## clean Cu(111), surface Cu atom (bonded to H and 9 Cu; 0.1 Å below the adsorbate-free surface's top heavy atom; one of 2 alike) beside the adsorbed product of the step SiH3(NiPr2) → SiH3* + NiPr2*, θ = 1.14 nm⁻²
PBEsol ΔSCF on r2SCAN+rVV10 geometries results
remark: its lab check passed, but had no case like this; the product may have lower forms
Cu 2p3/2 binding energy (referenced to the Fermi level, calibrated to one measured line): 932.67 eV
Cu 2p3/2 binding energy shift relative to the substrate peak: -0.14 eV